Computed values

Task: estimate the rev-vdW-DF2 on r²SCAN+rVV10 geometries result for one Sc atom on a free-standing trigonal-prismatic (1H) MoSe2 monolayer with two adjacent Se top-bottom pairs missing (remark: not checked against measurements; assumes that the spin changes freely; leaving the opening costs more).
Answer: through-sheet diffusion barrier from the deepest site 1.41 eV

Q: What does r²SCAN-D4/SMD//B3LYP-D4 give for the aqueous cleavage of the Si-O bond of Si(OH)2-O in the ring Si(OH)2O(SiH2O)2 (a cluster model of strained SiO2) by HF with HCl (3 extra explicit H2O, [preassociated etchant] = 1 M, associative mechanism) (remark: this method missed its lab check)?
A: The Gibbs free energy barrier at 25 °C (largest rise from the reactants or any preceding minimum) is 55.4 kJ mol⁻¹ and the log10 of the Eyring rate constant per bond (s⁻¹) at 25 °C and 1 M preassociated etchant is 3.1.

Q: What does rev-vdW-DF2 give for Ti on Mo's site in free-standing monolayer MoS2 (2H) under 2% biaxial compression (remark: not checked against measurements)?
A: The formation enthalpy of the neutral defect with respect to hcp Ti and bcc Mo is 0.21 eV.

Q: What does binary-encounter-Bethe (BEB) theory on G0W0 levels//ωB97X-D3(BJ) give for gaseous n-C3F7 (name: heptafluoropropyl radical) (remark: not checked against measurements)?
A: The Maxwellian electron-impact ionization rate coefficient at T_e = 2 eV is 4e-17 m³/s, the Maxwellian electron-impact ionization rate coefficient at T_e = 3 eV is 5.1e-16 m³/s, the Maxwellian electron-impact ionization rate coefficient at T_e = 5 eV is 5.5e-15 m³/s and the Maxwellian electron-impact ionization rate coefficient at T_e = 10 eV is 4.6e-14 m³/s.

Q: What does HISS + one-dimensional multiphonon theory with HSE06 coupling give for Be on Ga's site next to a vacancy of Ga in wurtzite GaN (space group P63mc) (net spin 2 μB at charge +2 and 1 μB at charge +1) (remark: the same atoms are lower as another defect; such values missed their lab check badly, and real capture can be far faster)?
A: The direct nonradiative multiphonon hole capture cross section at T = 300 K, initial charge state +1 is 6.8e-18 cm².

Q: What does DD-RSH-CAM give for interstitial Pt in Ga3AlP4 (space group P-43m) (an ordered alloy) (remark: a lower state may be missing; this method missed its lab check on levels)?
A: The full width at half maximum of the emission band at 300 K for electron capture at charge +1 is 0.31 eV.

Task: estimate the HSE06 + transition-state theory with r²SCAN prefactors result for F at an interstitial site in amorphous In-Ga-Zn oxide (In:Ga:Zn = 5:1:3 at. ratio) (avg. over sites) (remark: a learned potential made the glass; not checked against measurements; a lower hop is often missed; one hop doesn't show how mobile it is).
Answer: log10 of the F jump frequency per second via the lowest-barrier path, q = -1, at 100 °C 0.2, log10 of the F jump frequency per second via the lowest-barrier path, q = -1, at 250 °C 3.9 and log10 of the F jump frequency per second via the lowest-barrier path, q = -1, at 400 °C 5.9

Q: What does r²SCAN+rVV10 give for Pca2₁ Hf0.5Zr0.5O2 ((011) film, +3% biaxial strain, one Hf16Zr16O64 SQS)?
A: The average first-shell bond length of Hf is 2.142 Å.

Q: What does LDA on r²SCAN+rVV10 geometries give for an unsupported (100) nanosheet comprising 6 cationic layers of orthorhombic Pca21-ZrO2 (bulk P along [001], HF surface density of 2 per 26 Å² on each of the two faces) (remark: not checked against measurements; the bare film is only metastable)?
A: The binding energy per adsorbed HF relative to the pristine film (negative for favorable binding) is -2.228 eV.

Task: estimate the r²SCAN + harmonic transition-state theory result for a Ga dangling bond (backed by three N) near the interface of Si3N4 on the polar faces of Al0.25Ga0.75N (0.6 Å into the Al0.25Ga0.75N from interface 1, the metal face, (0001), of Al0.25Ga0.75N against Si3N4, total charge 0, reaction: Ga-H → bare Ga + H on a nearby anion) (remark: one path at one site in one model; a route with other bond changes is lower; only H's modes are counted; no tunnelling; not checked against measurements).
Answer: k_f,H/k_f,D at 125 °C 1.5 and k_f,H/k_f,D at 400 °C 1.4

Task: estimate the HSE06 result for a near-interface O vacancy with added SH, for a-Al2O3 on a-InGaZnO4 (at a depth of 0.2 Å in amorphous InGaZnO4 from interface 1) (remark: one site in one model; the glass itself may hold the carrier; the passivant doesn't stay bonded at the defect; an unsure charge correction; this method missed its lab check).
Answer: +5/+3 trap level above the valence band edge of amorphous InGaZnO4 1.86 eV

Task: estimate the LC-ωPBE-D3(BJ)/SMD//B3LYP-D4 result for the aqueous cleavage of the Ge-Ge bond of GeH3-GeH3 (a cluster model of germanium) by NH2O⁻ (3 extra explicit H2O, [etchant] = 1 M, direct route, no adduct) (remark: this method missed its lab check).
Answer: ΔG of the reactant complex vs. separated reactants (25 °C) 26.2 kJ mol⁻¹, intermediate free energy referenced to the free reactants (bond broken, entering group bonded to the centre, 25 °C) 92.9 kJ mol⁻¹, G(TS2) − G(separated reactants) for the Ge–O bond-forming and H-transfer step at 25 °C 126.6 kJ mol⁻¹ and relative Gibbs energy of the post-reaction complex (25 °C, separated reactants as zero) 39.0 kJ mol⁻¹